Formula, Space group, System, Functional, Mean isomer shift against Ru metal [mm/s]
ScRu4Ga3 intermetallic, #47, ruthenium-99 Mössbauer spectra, r²SCAN, -0.49
ruthenium copper antimonide Ru6Cu3Sb8, #164, ruthenium-99 Mössbauer spectra, r²SCAN, -0.54
Ta2FeRu5B2, P4/mbm, 99Ru Mössbauer spectrum, r²SCAN, -0.14
yttrium ruthenium tin boride Y2Ru5SnB2, #127, ruthenium-99 Mössbauer spectra, r²SCAN, -0.34
Sc5MoRu6 intermetallic, #71, ruthenium-99 Mössbauer spectra, r²SCAN, -0.08
Mg2Ru5SnSi2, P4/mbm, 99Ru Mössbauer spectrum, r²SCAN, -0.52
Ru5Pt, P-62m, 99Ru Mössbauer spectrum, r²SCAN, -0.06
Ti5Ru4Au, P4/mmm, 99Ru Mössbauer spectrum, r²SCAN, 0.05
FeRu6P4, P-6m2, 99Ru Mössbauer spectrum, r²SCAN, -0.43
C13H5ClO9Ru3, P-1, 99Ru Mössbauer spectrum, r2SCAN+rVV10, -0.09
Nb4VRu5 intermetallic, #123, ruthenium-99 Mössbauer spectra, r²SCAN, 0.06
Sc2ZrRu3, P4/mmm, 99Ru Mössbauer spectrum, r²SCAN, -0.10
V3Ru3Rh2 intermetallic, #47, ruthenium-99 Mössbauer spectra, r²SCAN, 0.08
Ru5PdGa6 intermetallic, #71, ruthenium-99 Mössbauer spectra, r²SCAN, -0.63
Ti4Ru3Zn intermetallic, #47, ruthenium-99 Mössbauer spectra, r²SCAN, 0.08
zirconium vanadium ruthenium boride ZrV2Ru5B2, #127, ruthenium-99 Mössbauer spectra, r²SCAN, -0.14
ZrTi5Ru6 intermetallic, #71, ruthenium-99 Mössbauer spectra, r²SCAN, 0.01
TiRu6Si5, Cmmm, 99Ru Mössbauer spectrum, r²SCAN, -0.41
Sr4Ru2O9, P321, 99Ru Mössbauer spectrum, r²SCAN, 0.06
Sc3Ru4Sn intermetallic, #166, ruthenium-99 Mössbauer spectra, r²SCAN, -0.36
Ta3Ru2Pt intermetallic, #65, ruthenium-99 Mössbauer spectra, r²SCAN, 0.02
bismuth ruthenium oxide BiRuO5, #1, ruthenium-99 Mössbauer spectra, r2SCAN+rVV10, 0.57
V5CrRu6 intermetallic, #65, ruthenium-99 Mössbauer spectra, r²SCAN, 0.06
Mn2Ru3Al intermetallic, #65, ruthenium-99 Mössbauer spectra, r²SCAN, -0.20